Calculated properties

Calculations on a free-standing (-111) film of 8 cation layers cut from monoclinic (P21/c) ZrO2 (in-plane lattice relaxed, with areas as cut, bare) with one-shot HSE06 on r2SCAN+rVV10 orbitals and geometries (remark: not checked against measurements; the k-mesh can miss a band edge) yield an E_vac − E_CBM(bulk) averaged over both faces of 2.58 eV.

Calculations on a slab model of the tetragonal HfO2 (001) surface (P42/nmc, free-standing, 6 cation layers) (top and bottom surfaces each with 2 NH3 added per 25 Å², Miller indices of the 3.6 × 3.6 × 5.2 Å cell) with one-shot HSE06 on r2SCAN+rVV10 orbitals and geometries (remark: not checked against measurements; it may have no barrier to the lower form; sensitive to the arrangement of H; only metastable; the k-mesh can miss a band edge) yield an E_vac − E_CBM(bulk) averaged over both faces of -1.00 eV.

With one-shot HSE06 on r2SCAN+rVV10 orbitals and geometries, we obtain for a free-standing (111) film of 3 cation layers cut from polar orthorhombic (Pca21) Hf0.5Zr0.5O2 (polar axis c, Hf and Zr in alternate planes, with 4 H2O taken up on each face per 45 Å² cell) (remark: not checked against measurements; some molecules are loosely bound and turn easily; sensitive to the arrangement of H; the k-mesh can miss a band edge) an electron affinity E_vac − E_C (bulk E_C, surface with positive bound polarization charge) of 0.49 eV and an electron affinity E_vac − E_C (bulk E_C, surface with negative bound polarization charge) of 2.87 eV.

With one-shot HSE06 on r2SCAN+rVV10 orbitals and geometries, we obtain for a free-standing (101) film of 6 cation layers cut from rutile (P42/mnm) TiO2 (2×1 cell, with 2 × (O replaced by NH) on each face per 50 Å² cell) (remark: not checked against measurements; sensitive to the arrangement of H; one-shot gaps come out too wide in this compound; the k-mesh can miss a band edge) an E_vac − E_CBM(bulk) averaged over both faces of 3.48 eV.